First-principles data

trigonal Ga₂SeTe [P3m1] was studied in PET-OMat-S+D3(BJ) (machine-learned potential), where its single-crystal elastic constant C44 equals 10.58 GPa and its Poisson's ratio (Hill) equals 0.246.
tetragonal CoRuSi₂ [P4/mmm] was studied in MACE-MPA-0 (machine-learned potential), where its single-crystal elastic constant C44 equals 77.99 GPa.
Zr4TiN5 [R-3m] was studied in MACE-MPA-0 (machine-learned potential), where its single-crystal elastic constant C44 equals 145.6 GPa and its Poisson's ratio (Hill) equals 0.282.
tetragonal SSeZn₂ [P4̄m2] was studied in Stillinger-Weber (force field), where its single-crystal elastic constant C44 equals 46.01 GPa, its Poisson's ratio (Hill) equals 0.316, its longitudinal sound velocity v_l (polycrystalline) equals 5.297 km/s, its transverse acoustic velocity v_T in polycrystalline form equals 2.746 km/s and its θ_D from elastic constants equals 329.2 K.